When BaCa2Pb3S6 [C2/m] is calculated with r²SCAN, the V/N is 26.7 A^3/atom.
When SnGe8Si3 [Pmm2, orthorhombic] is calculated with PET-MAD-S 1.6 (machine-learned potential), the V/N is 23.1 A^3/atom.
We ran optB88-vdW on delta-Pd2Al3 and found that its V/N is 16.3 A^3/atom.
We ran MS0 on MgAl2HfN4 [P2/m] and found that its V/N is 9.6 A^3/atom.